Computed values

## Si-terminated tetragonal MoSi₂(112) surface with one Si atom at 2.5 Å depth replaced by P
r2SCAN+rVV10 on rescaled rev-vdW-DF2 geometries results
remark: the same calculation in rev-vdW-DF2 missed its lab check on pure metals
substitution energy (P taken from gaseous PH3 minus 3/2 H2, Si returned to solid Si): -0.06 eV
segregation energy (from the like site 4.4 Å deep, negative if this site is favored): 0.01 eV

## Ti in place of one Ta atom 0.8 Å below the Si-terminated TaSi2(10-12) surface
rev-vdW-DF2 results
remark: this method missed its lab check on pure metals
substitution energy (Ti taken from solid Ti, Ta returned to solid Ta): -0.38 eV
segregation energy (from the like site 4.2 Å deep, negative if this site is favored): -0.14 eV

## Ni_Si defect 2.1 Å beneath the Sc-terminated (010) surface of ScSi, axes c < a < b
RPBE on rescaled rev-vdW-DF2 geometries results
remark: the same calculation in rev-vdW-DF2 missed its lab check on pure metals
substitution energy (Ni taken from ferromagnetic solid Ni, Si returned to solid Si): 0.52 eV

## In replacing one Ni atom at a depth of 0.7 Å in Ni-terminated δ-Ni₂Si(100), indexed with b < a < c, In off-site after relaxation
RPBE on rescaled rev-vdW-DF2 geometries results
remark: the same calculation in rev-vdW-DF2 missed its lab check on pure metals; the clean slab may be magnetic
substitution energy (In taken from gaseous InH3 minus 3/2 H2, Ni returned to ferromagnetic solid Ni): -1.61 eV

## Si in place of one Mo atom 4.1 Å below the Si-terminated Mo3Si(110) surface
BEEF-vdW on rescaled rev-vdW-DF2 geometries results
remark: the same calculation in rev-vdW-DF2 missed its lab check on pure metals
substitution energy (Si taken from solid Si, Mo returned to solid Mo): 1.04 eV

## Si-terminated NiSi₂(111) slab with Ta substituted at one Si site 1.4 Å below the surface
RPBE on rescaled rev-vdW-DF2 geometries results
remark: the same calculation in rev-vdW-DF2 missed its lab check on pure metals
substitution energy (Ta taken from solid Ta, Si returned to solid Si): 0.97 eV
segregation energy (from the like site 4.6 Å deep, negative if this site is favored): 0.22 eV

## B_Co defect 3.8 Å beneath the Si-terminated (111) surface of CoSi₂
r2SCAN+rVV10 on rescaled rev-vdW-DF2 geometries results
remark: the same calculation in rev-vdW-DF2 missed its lab check on pure metals; the thin clean slab is slightly more stable with its upper planes slid
substitution energy (B taken from gaseous BH3 minus 3/2 H2, Co returned to ferromagnetic solid Co): 0.40 eV

## Cl in place of one Cu atom 5.4 Å below the Cu(100) surface
BEEF-vdW on rescaled rev-vdW-DF2 geometries results
remark: the same calculation in rev-vdW-DF2 missed its lab check on pure metals
substitution energy (Cl taken from gaseous HCl minus ½ H2, Cu returned to solid Cu): 2.16 eV

## Ru in place of one W atom 4.6 Å below the W(100) surface
BEEF-vdW on rescaled rev-vdW-DF2 geometries results
remark: the same calculation in rev-vdW-DF2 missed its lab check on pure metals
substitution energy (Ru taken from solid Ru, W returned to solid W): 0.57 eV

## amorphous Zr₆₁Ni₃₉ with one Ni atom replaced by Au, unweighted average over sites
RPBE on r2SCAN geometries results
remark: not checked against measurements; a learned potential made the glass; only 2 sites gave a value
substitution energy (against bulk Au and bulk Ni): -0.16 eV

## Mo substituting for one Si atom at a depth of 1.4 Å in Si-terminated RhSi(011) (MnP structure), unit cell with b < a < c
BEEF-vdW on rescaled rev-vdW-DF2 geometries results
remark: the same calculation in rev-vdW-DF2 missed its lab check on pure metals; a whole plane shifted sideways, so it may depend on the slab's size
substitution energy (Mo taken from solid Mo, Si returned to solid Si): 3.17 eV

## Si-terminated PtSi(011) with one Si atom in the surface plane replaced by Ti, unit cell with b < a < c
BEEF-vdW on rescaled rev-vdW-DF2 geometries results
remark: the same calculation in rev-vdW-DF2 missed its lab check on pure metals; magnetic, but relaxed without spin
substitution energy (Ti taken from solid Ti, Si returned to solid Si): 0.50 eV
segregation energy (from the like site 5.1 Å deep, negative if this site is favored): 0.19 eV